Simulation summary

We ran DFT-r2SCAN on SnGe5 [Imm2] and found that its formation energy is 0.03 eV/atom.
When trigonal Mg2SrS3 [P-3m1] is calculated with WC (remark: doubtful: it includes the strain energy of another functional's geometry), the formation energy is -1.69 eV/atom.
We ran DFT (LDA) on tetragonal ScPdAg [I4mm] and found that its formation energy is -0.61 eV/atom.
When orthorhombic Y2InGaN4 [Amm2] is calculated with optB88-vdW, the formation energy is -1.10 eV/atom.
We ran r²SCAN+rVV10 on rhombohedral Pb3Ta2O8 [R-3m] and found that its formation energy is -2.19 eV/atom.
We ran DFT-PBEsol on tetragonal Mg3Cu2In [P4/mmm] and found that its formation energy is -0.08 eV/atom.
We ran MACE-MPA-0 (machine-learned potential) on cubic MgHf3P4 [Pm-3m] and found that its formation energy is -1.11 eV/atom.
We ran optB88-vdW on Nb2Sn [Cmmm] and found that its formation energy is 0.10 eV/atom.
We ran optB86b-vdW on monoclinic CsKBi2O4 [C2] (remark: doubtful: it includes the strain energy of another functional's geometry) and found that its formation energy is -1.51 eV/atom.
When ScInGaN3 [P3m1] is calculated with DFT-PBEsol, the formation energy is -0.67 eV/atom.
When rhombohedral NaAuH2 [R-3m] is calculated with DFT (LDA) (remark: doubtful: it relaxed to a cell whose proportions differ from the given one's by over 8%), the formation energy is -0.25 eV/atom.
When trigonal Zr2SnS2Se4 [P3m1] is calculated with DFT (LDA), the formation energy is -1.10 eV/atom.
When CuAgB2S4 [I-4] is calculated with DFT-PBEsol, the formation energy is -0.33 eV/atom.
We ran DFT (LDA) on hexagonal SrCuAg [P-6m2] and found that its formation energy is -0.13 eV/atom.
When Mg3HgRhNi [C2] is calculated with PET-OMat-S (machine-learned potential), the formation energy is -0.24 eV/atom.
We ran DFT-r2SCAN on monoclinic CuAgGeS2Te [Cm] and found that its formation energy is -0.28 eV/atom.